Calculated properties

| compound | space group | method | result |
|---|---|---|---|
| K$_{2}$TlUS$_{4}$ | P2/m | r2SCAN+rVV10 shifted to the HSE06 gap | refractive index at 589 nm (at 29° from a) 2.30; refractive index at 589 nm (along b) 2.58; refractive index at 589 nm (at 10° from c) 2.87 |
| In$_{2}$VF$_{4}$ | I4/mmm | r2SCAN+U | magnetic moment 0.00 μB per atom |
| NaAgF4 | I4/mcm | r²SCAN | electron mass (in the ab plane) 6.6 m_e; electron mass (along c) 1.6 m_e |
| Ca$_{4}$FeN$_{4}$ | Ibca | r²SCAN | electron density of states mass 8.9 m_e; effective density of conduction states at 300 K 6.7e+20 per cm³; distance to the next conduction band of its spin 0.00 eV; hole mass 1.9 m_e; hole density of states mass 2.3 m_e; effective density of valence states at 300 K 8.7e+19 per cm³ |
| Fr2TiS3 | Cmcm | r2SCAN+rVV10 | volume 31.9 Å³ per atom |
| YMg3Ni | P21/m | r²SCAN | absorption of a small sphere in water (400 to 700 nm) 17 μm²/μm³; absorption of a small sphere in water (700 to 1350 nm) 4.4 μm²/μm³ |
| ScMgRh$_{2}$Ga$_{2}$ | P$\bar{3}$m1 | r²SCAN | states at the Fermi level 0.25 per eV per atom |
| CaCuSi | P$\bar{6}$m2 | r²SCAN | resistivity times mean free path along worst axis 17.2 ×10⁻¹⁶ Ω m² |
| Ca3Ge5 | P-62m | r²SCAN | plasma frequency 3.03 eV; rms Fermi velocity 4.66 ×10⁵ m/s; resistivity times mean free path 27.2 ×10⁻¹⁶ Ω m²; lowest plasma frequency 2.76 eV; highest plasma frequency 3.51 eV; resistivity times mean free path along best axis 18.4 ×10⁻¹⁶ Ω m² |
| EuPuN$_{2}$ | R$\bar{3}$m | r²SCAN | magnetic moment 2.75 μB per atom |
| Hf$_{4}$NiP | P4/mcc | r²SCAN | interband ε2 (3 eV) 13; interband ε2 (5 eV) 9.2 |
| KTP-type NaTiO(PO$_{4}$) | - | r²SCAN | electrons per atom (filled shells, Ti 3d) 1.9; band centre from the valence band top (filled shells, Ti 3d) -2.95 eV; electrons per atom (filled shells, P 3p) 1.0; band centre from the valence band top (filled shells, P 3p) -4.95 eV; electrons per atom (filled shells, O 2p) 5.0; band centre from the valence band top (filled shells, O 2p) -2.41 eV |
| ScVZn$_{4}$ | F$\bar{4}$3m | r2SCAN + spin-orbit coupling | orbital moments (spins along a, Sc) -0.003 μB; orbital moments (spins along a, V) -0.029 μB |
| MgNbFeIr | F$\bar{4}$3m | r²SCAN | nearest neighbours (Mg–Fe) 2.70 Å; nearest neighbours (Mg–Ir) 2.70 Å; nearest neighbours (Nb–Fe) 2.70 Å |
| Mg$_{5}$PdIn$_{4}$ | P4/mmm | r²SCAN | states at the Fermi level 0.38 per eV per atom |
| TlSnF7 | P21/c | r2SCAN shifted to the HSE06 gap | refractive index at 589 nm (nearly perpendicular to the ab plane) 1.59; refractive index at 589 nm (along b) 1.59; refractive index at 589 nm (at 4° from a) 1.60 |
| Th$_{2}$Hg | I4/mcm | r²SCAN | electrons per atom (filled shells, Th 6d) 3.1; band centre from the Fermi level (filled shells, Th 6d) -1.26 eV; electrons per atom (filled shells, Th 5f) 0.4; band centre from the Fermi level (filled shells, Th 5f) -0.77 eV; electrons per atom (filled shells, Hg 5d) 9.8; band centre from the Fermi level (filled shells, Hg 5d) -7.78 eV |
| Y$_{2}$MgGeC | P4/mmm | r²SCAN | absorption of a small sphere in water (400 to 700 nm) 13 μm²/μm³; absorption of a small sphere in water (700 to 1350 nm) 4.9 μm²/μm³ |
| VFe14Ga | Cmmm | r²SCAN | shear modulus 77.7 GPa; Young's modulus 202 GPa; Poisson ratio 0.30; density 7.86 g/cm³; hydrostatic bulk modulus 166 GPa; universal anisotropy index 1.2 |
| Ca2AuN | #160 | r2SCAN shifted to the HSE06 gap | refractive index at 589 nm (across c) 3.77; refractive index at 589 nm (along c) 4.03 |
| salesite (basic copper iodate) | - | r2SCAN+rVV10 | electron effective mass 7.00 electron masses |
| TiPd | P4/mmm | r²SCAN | mean spins with what they induce (Ti) 0.81 μB |
| LiTaIr$_{2}$ | Fm$\bar{3}$m | r²SCAN | absorption of a small sphere in water (400 to 700 nm) 12 μm²/μm³; absorption of a small sphere in water (700 to 1350 nm) 2.9 μm²/μm³ |
| KTl$_{2}$NbS$_{4}$ | Pmn2$_{1}$ | r2SCAN+rVV10 | field gradient Vzz (Nb) 5.69 ×10²¹ V/m²; field gradient's asymmetry (Nb) 0.24; quadrupole coupling size (Nb) 44.0 MHz; highest NQR line (Nb) 7.30 MHz |